DFT results

A full inhibitor layer of ethanethiol (bound by EtSH → C2H5S* + ½ H2) on clean (110) surface of tungsten (1.48 nm² cell, 6.1 molecules per nm²) was studied in r²SCAN+rVV10 (remark: this method missed its lab check on layers' densities and losses; the full layer's count is a toss-up), where its layer-averaged reaction energy per molecule equals -2.43 eV and its ΔE_rxn for re-adsorbing the most weakly bound molecule equals -2.28 eV.

Within ωB97M-V//r²SCAN+rVV10, a full inhibitor layer of benzoic acid (bound by PhCOOH + OH* → C7H5O2* + H2O) on amorphous SiO2 with 4.1 OH per nm² (1.45 nm² cell, 3.4 molecules per nm²) (remark: r2SCAN+rVV10 missed its lab check on layers' densities and losses; one patch of a glass that a learned potential made; the slab has a lower form) is found to have a layer-averaged reaction energy per molecule of -0.15 eV and a ΔE_rxn for re-adsorbing the most weakly bound molecule of -0.03 eV.